Calculated properties

Crystal & Space group & Case & Method & Remark & Result \\
\hline
MgCdZnSe₃(112̄0) slab & P3m1 & slab thickness = 8.3 Å & HSE06 & - & EA 3.6 eV \\
Mn₂Ga₂Sn & - & film, in (0001) orientation,, ~15 Å thick, indexed on the ordered crystal's axes, outermost Ga replaced by Pb & rev-vdW-DF2 & - & calculated electronic band gap 0.0 eV \\
GaTeSiAs & P3m1 & nanosheet, 1-layer-thick film & rev-vdW-DF2 & doubtful & EA 4.5 eV \\
MgAlGaHfO₆ & R3 & - & MACE-MPA-0 (machine-learned potential) & - & V/N 10 A^3/atom \\
SnTeS₄ & Pmn2₁ & nanosheet, 1-layer-thick film & rVV10 & - & ionization potential 6.2 eV \\
CoPdNi(100) slab & C2/m & slab thickness = 5.3 Å & r2SCAN & - & mean distance to the closest neighbouring atom 2.475 Å; distance between the top and bottom atomic planes of the slab 3.538 Å; smallest interatomic separation 2.416 Å \\
Hf₁₁TiN₁₆ & Pm & - & PBEsol & - & V/N 12 A^3/atom \\
ScPdNiGa(110) slab & F4̄3m & slab thickness = 6.5 Å & HSE06 & doubtful: it includes the strain energy of another functional's geometry & surface energy per unit area 1.3 J/m^2 \\
In₂Ga₅P₂As₅ & Imm2 & neutral phosphorus-on-arsenic antisite defect (P_As) (site 4 of 5), 28-atom simulation cell, with respect to the elemental phases & PBEsol & - & energy of formation -0.1 eV \\
IrRh2Co4 & C2/m & - & MACE-MPA-0 (machine-learned potential) & - & formation energy 0.1 eV/atom \\
Hf₄ZrS₁₀ & C2/m & nanosheet, 2L & rev-vdW-DF2 & - & cleavage energy 0.4 J/m^2 \\
HfZrSnSe6 & R3 & sheet, 1 layer & r2SCAN+rVV10 & - & cleavage energy 0.3 J/m^2 \\
Hf₃ZrS₅Te₃ & Pm & iodine replacing tellurium (I_Te) (next to 2 Hf and 1 Zr), 1/6 substitution & r2SCAN+rVV10 & doubtful: the moment doesn't fit the electron count, so bands are partly filled on this k-mesh & calculated E_gap (HOMO-LUMO) 0.000 eV \\
LiNbWO6 & P-421m & neutral W-on-Li antisite, 36-atom cell, from the pure elements & r2SCAN & - & energy of formation 3.5 eV \\
Sc3AuIn2 & P4/mmm & (110) surface, 9.4 Å film & vdW-DF3-opt1 & doubtful: it includes the strain energy of another functional's geometry & surface energy per unit area 1.2 J/m^2 \\
SnSi₂Ge₆C & Cm & - & HSE06 & - & formation energy 0.3 eV/atom \\
antimony monophosphide & P1̄ & neutral interstitial oxygen atom (Oᵢ), in the antimony-rich limit, using a cell of 36 atoms & LDA & - & energy of formation -1.1 eV \\
GaAl₃As₄ & R3m & tin replacing aluminum (Sn_Al) (site 4 of 6), 1/18 substitution & r2SCAN & - & energy of substitution 2.2 eV \\
LiSrAs & Pnma & - & HSE06 & - & calculated electronic band gap 1.7 eV \\
Y₄Cu₄O₄SeS₃ & I4mm & - & PBEsol & - & longitudinal sound velocity v_l (polycrystalline) 5.165 km s⁻¹; transverse elastic wave velocity in the polycrystal 2.723 km s⁻¹; Θ_D (elastic) 368.0 K \\
SrPtGa₃(100) slab & I4mm & slab thickness = 13.1 Å & MS0 & doubtful: it includes the strain energy of another functional's geometry & surface energy per unit area 1.0 J/m^2 \\
L12 PtNi3 & Pm-3m & Mg substituting for Pt, 1 in 8 & OFR2 & doubtful: the average over energy may be far from the value at the Fermi level itself, and can even change the other way & spin polarisation near the Fermi level -54.78 % \\
CaAu₂Al & Pnma & zinc replacing aluminum (Zn_Al), 1/8 substitution & LDA & doubtful: it includes the strain energy of another functional's geometry & energy of substitution 0.6 eV \\
TaCuGa₂ & P4/mmm & - & r2SCAN+SOC & - & average DOS within approximately ±0.4 eV of the Fermi level 0.206 states/eV per atom \\